compound & system & theory & remark & QCC C_Q for In-115 [MHz] \\
\hline
amorphous InGaZnO4 & In atom (bonded to 5 O; 3.83 Å from the defect) at interstitial H (charge +1; as a hydroxyl; nearest metals Ga at 2.5 Å, Ga at 2.6 Å, In at 2.6 Å, Ga at 2.9 Å and Zn at 3.1 Å) & HSE06 on r2SCAN geometries & such values missed their lab check, which had only other elements; a learned potential made the glass & 224 \\